{"formula": "unsupported ultrathin film of rutile-phase SnO₂ (P42/mnm) consisting of 6 cation planes parallel to (101)", "case": "with 1 × (O replaced by 2 Cl) on each face per 27 Å² cell", "xc": "one-shot HSE06 on r2SCAN+rVV10 orbitals and geometries", "remark": "not checked against measurements; the k-mesh can miss a band edge", "ionisation energy I (mean of top and bottom faces) [eV]": 8.41}
{"formula": "free-standing HfO₂ slab (parent phase: polar orthorhombic Pca21, orientation: (011), cation layers: 8)", "case": "polar axis c, with 1 × (O²⁻ added on the positive face and O²⁻ taken off on the negative face) per 37 Å² cell", "xc": "one-shot HSE06 on r2SCAN+rVV10 orbitals and geometries", "remark": "not checked against measurements; it may have no barrier to the lower form; only metastable; the k-mesh can miss a band edge", "ionization energy at the positive polar face [eV]": 7.68, "ionisation energy I of the surface with negative bound charge [eV]": 6.00, "electron affinity E_vac − EC on the side with positive bound polarization charge [eV]": 3.11, "electron affinity (negative polarization face) [eV]": 1.43, "calculated band-gap energy (counting any surface states) [eV]": 4.57}
{"formula": "free-standing Hf₀.₅Zr₀.₅O₂ slab (parent phase: polar orthorhombic Pca21, orientation: (100), cation layers: 6)", "case": "polar axis c, Hf and Zr in alternate planes, 1×2 cell, bare", "xc": "one-shot HSE06 on r2SCAN+rVV10 orbitals and geometries", "remark": "this method missed its lab check; the k-mesh can miss a band edge", "depth of the bulk valence band maximum below the vacuum level of the positive polar face [eV]": 8.54, "IP (bulk VBM, P⁻ surface) [eV]": 8.73}
{"formula": "a free-standing (100) film of 6 cation layers cut from monoclinic (P21/c) ZrO2", "case": "with 1 × (3 O replaced by 2 N) on each face per 28 Å² cell", "xc": "r2SCAN+rVV10", "remark": "the same calculation in HSE06 missed its lab check; the k-mesh can miss a band edge", "ionization energy from the bulk VBM averaged over both surfaces [eV]": 5.92}